Computed values

Compound & Case & Theory & Remark & Result \\
\hline
anatase TiO$_2$(101) with 2.6 HF per nm² adsorbed on the clean surface & 1.16 nm² slab cell & r2SCAN+rVV10 & - & average Bader charge on added F atoms coordinated to 1 Ti -0.64 e; mean length of the F-Ti bonds formed by added F with Ti coordination number 1 1.791 angstrom \\
F-terminated rutile SnO$_2$(110) (terminal fluorine 4.7 nm⁻², bridging fluorine 4.7 nm⁻²) with HF then adsorbed at a coverage of 0.8 nm⁻² & 1.29 nm² slab cell & r2SCAN+rVV10 & sensitive to the slab's thickness & average Bader charge on added F atoms coordinated to 1 H -0.76 e; mean length of the F-H bonds formed by added F with H coordination number 1 0.939 angstrom \\